Computed values

Compound & Symmetry & Case & Method & Result \\
\hline
Ba2 Hf1 O1 S3 & No. 71 & substitutional arsenic on the sulfur site (As_{S}) (next to 1 Hf), 1 in 15 & r2SCAN+rVV10 & total magnetic moment per cell 1 Bohr magnetons; largest on-site spin moment 0.514 Bohr magnetons \\
As3 Ca2 Mg5 N2 & No. 139 & - & DFT-HSE06 & electronic density of states near the Fermi level (within about 0.4 eV) 0.410 states/eV per atom \\
In1 Ni3 Sn5 & No. 191 & neutral nitrogen interstitial (N_{i}), 27-atom cell, from the pure elements & MACE-MPA-0 (machine-learned potential) & E_form 1.60 eV \\
Ba6O5F & C2/m & (010) surface, 11.6 Å film & optB88-vdW & electronic density of states near the Fermi level (within about 0.2 eV) 0.217 states/eV per atom \\
(0 1 0) Pb3 S2 Te1 surface & No. 15 & 13.0 Å film & DFT (LDA) & electron affinity χ 4.11 eV \\
CdHgZn2Se4 & Pm & Cu substituting for Hg, 1 in 4 & LC-ωPBE & calculated HOMO-LUMO gap 4.684 eV; total magnetic moment per cell 1 Bohr magnetons; largest on-site spin moment 0.436 Bohr magnetons \\
B1 Ca3 Ir2 & No. 15 & - & r2SCAN+D3(BJ)-ATM & mean atomic volume 21.6 Å3/atom \\
Al7 As8 Ga1 & No. 38 & substitutional cadmium on the aluminum site (Cd_{Al}) (site 4 of 4), 1 in 21 & PET-MAD-S 1.6+D3(BJ) (machine-learned potential) & substitutional energy 1.27 eV \\